Simulation summary

gold adatom on a free-standing trigonal-prismatic (2H) MoTe2 monolayer was studied in DFT-HSE06 (remark: a further charge may be stable), where its stable defect charge q (E_F = midgap) equals 0.00 e, its most positive stable charge state equals 1 e and its q_min (stable charge states) equals -1 e.
Within rev-vdW-DF2, C substituting for S beside an empty S site in the other S sublayer of an unsupported 2H-WS2 monolayer is found to have a stable defect charge q (E_F = midgap) of 0.00 e.
Cl on S's site in free-standing monolayer MoS2 (2H) under 2% biaxial tension was studied in r2SCAN+rVV10, where its stable defect charge q (E_F = midgap) equals 1 e.
Within rev-vdW-DF2, In on Se's site in free-standing monolayer 2H-WSe2 is found to have a stable defect charge q (E_F = midgap) of 0.00 e.
Within r2SCAN+rVV10, I_Se in free-standing monolayer 2H-MoSe2 (remark: a further charge may be stable) is found to have a stable defect charge q (E_F = midgap) of 1 e.